Calculated properties

a-InGaZnO4 (low density, 5.24 g/cc), O atom (bonded to 1 In, 1 Ga and 1 Zn at 1.92 to 2.17 Å), defect-free, quenched sample 2 by r2SCAN (remark: such values missed their lab check; a learned potential made the glass) → quadrupole coupling C_Q of ¹⁷O 3.71 MHz, field-gradient asymmetry η 0.81